Computed values

Q: What does PET-OMat-S (machine-learned potential) give for Cu2Ni3Pt in P-3m1?
A: The formation enthalpy is -0.04 eV/atom.

Q: What does mBEEF give for Na3Ag3Bi2 in R-3m?
A: The formation enthalpy is -0.27 eV/atom.

Q: What does MACE-MPA-0 (machine-learned potential) give for CaGeAs2 in I-42d?
A: The formation enthalpy is -0.48 eV/atom.

Q: What does r2SCAN+D3(BJ) give for Sn3S2SeTe3 in R3?
A: The formation enthalpy is -0.26 eV/atom.